Simulation summary

When the reaction CH2CCHC* → CH2C* + CHC* on Ir(111) precovered with 3.9 N per nm² (1.03 nm² cell) is calculated with rev-vdW-DF2, the C–C distance at the transition state (breaking bond) is 2.15 angstrom, the modulus of the imaginary harmonic frequency of the transition structure on a rigid slab is 407 cm^-1, the net charge on the adsorbate at the saddle point (Bader partitioning) is -0.56 e and the zero-point energy correction to the forward activation energy is -0.11 eV.
We ran rev-vdW-DF2 on the reaction C2H6* → 2 CH3* on Pt(111) and found that its C–C distance at the transition state (breaking bond) is 1.92 angstrom, its modulus of the imaginary harmonic frequency of the transition structure on a rigid slab is 536 cm^-1, its net charge on the adsorbate at the saddle point (Bader partitioning) is 0.14 e and its zero-point energy correction to the forward activation energy is -0.13 eV.